r2SCAN+rVV10 with HSE06 band edges predicts that I4/mcm TiSb2 (110) on a P63/mmc MgMoN2 (10-14) substrate (remark: this method failed a lab check: a barrier's change between two metals on one substrate) has an n-type Schottky barrier of 1.04 eV and a p-type Schottky barrier of 0.24 eV. a dielectric-dependent hybrid+SOC predicts that the junction between β-Ga2O3 and β-Al1.25In0.25Ga0.5O3, strained to β-Ga2O3 (−201) has a conduction band offset of β-Al1.25In0.25Ga0.5O3 with respect to β-Ga2O3 of 0.778 eV, a computed bandgap of β-Ga2O3 of 5.050 eV and a computed bandgap of β-Al1.25In0.25Ga0.5O3 of 5.958 eV. r2SCAN with HSE06 band edges gives PdSi on AlGaN2(000-1) (remark: this method failed its lab check) an n-type Schottky barrier of 2.00 eV and a p-type Schottky barrier of 2.18 eV. r2SCAN+rVV10 gives P21/c La2SiO5 (010) deposited on Fm-3m Pd (111) (remark: this method missed its lab check) an out-of-plane static εr of the film of 14.7. r2SCAN+rVV10 predicts that I4/mcm Mo5Ge3 (101) deposited on Cm B4C (010) has a closest atomic contact across the interface of 2.06 Å and a dipole-induced potential shift at the interface of -0.12 eV. r²SCAN predicts that Mo on InP(110) has an interface energy per unit area of 1.17 J/m². r2SCAN+rVV10 with HSE06 band edges predicts that R-3 ZnSnF6(01-12) on C2/c Ta2O5(100) has a valence band offset of ZnSnF6 with respect to Ta2O5 of -1.53 eV and a conduction band offset of ZnSnF6 with respect to Ta2O5 of 0.11 eV. r²SCAN gives crystalline Hf3WC4 on amorphous HfSiO4 (remark: a learned potential made the glass; this method failed its lab check) an effective metal work function of 4.253 eV. HSE06+SOC predicts that the junction between Al0.3125Ga0.6875As and In0.0625Al0.9375As, strained to GaAs (001) has a conduction band offset of In0.0625Al0.9375As with respect to Al0.3125Ga0.6875As of -0.124 eV, a valence band offset of Al0.3125Ga0.6875As with respect to In0.0625Al0.9375As of 0.329 eV, a computed bandgap of Al0.3125Ga0.6875As of 1.718 eV and a computed bandgap of In0.0625Al0.9375As of 1.923 eV. r2SCAN+rVV10 predicts that P-3m1 MgBr2 (0001) deposited on Cmcm AgCuS (001) has a work of separation per unit area of 0.22 J/m², a closest atomic contact across the interface of 3.31 Å and a dipole-induced potential shift at the interface of -0.41 eV. HSE06+SOC gives the junction between In0.6875Al0.3125As and In0.625Al0.375P, strained to InP (001) a conduction band offset of In0.625Al0.375P with respect to In0.6875Al0.3125As of 0.537 eV, a valence band offset of In0.6875Al0.3125As with respect to In0.625Al0.375P of 0.397 eV, a computed bandgap of In0.6875Al0.3125As of 1.003 eV and a computed bandgap of In0.625Al0.375P of 1.937 eV. r2SCAN+rVV10 gives P6/mmm YSi2 (11-20) deposited on Pbam Pb3O4 (110) a closest atomic contact across the interface of 1.66 Å and a dipole-induced potential shift at the interface of -0.56 eV. r2SCAN+rVV10 predicts that P4mm BaTiO3 (110) deposited on Pnma LaGaO3 (100) has a work of separation per unit area of 3.04 J/m², a closest atomic contact across the interface of 1.99 Å and a dipole-induced potential shift at the interface of -0.27 eV. r2SCAN+rVV10 with HSE06 band edges gives Fm-3m RbH (100) on a Fm-3m GeTe (100) substrate a valence band offset of RbH with respect to GeTe of -0.63 eV and a conduction band offset of RbH with respect to GeTe of 2.99 eV. r2SCAN+rVV10 with HSE06 band edges predicts that Fm-3m ZrC(100) on Cmce BaB2Se6(001) (remark: this method failed a lab check: a barrier's change between two metals on one substrate) has an n-type Schottky barrier of 0.76 eV and a p-type Schottky barrier of 1.83 eV. r2SCAN with HSE06's opening predicts that SiO2(amorphous)/HfO2(largely crystalline) with a layer of UO_x containing 3.6×10¹⁴ cations/cm² (remark: a learned potential made the glass; this method failed its lab check) has a computed slab Eg of 2.751 eV.